Computed values

CdZn2S2Se in R3m, no. 160 by PBEsol -> calculated smallest valence-to-conduction band gap at the same k-point 0.676 eV
LiFe2IO6 in R3 by vdW-DF2 -> calculated smallest valence-to-conduction band gap at the same k-point 0.864 eV
CdHgS2 in Pmn2_1, no. 31, in the unit cell of CdHgSe2 by r2SCAN+D3(BJ) -> calculated smallest valence-to-conduction band gap at the same k-point 0.364 eV
pyrite-type ZnO2, biaxial ε∥ = +1%, (110) plane by LDA -> calculated smallest valence-to-conduction band gap at the same k-point 2.256 eV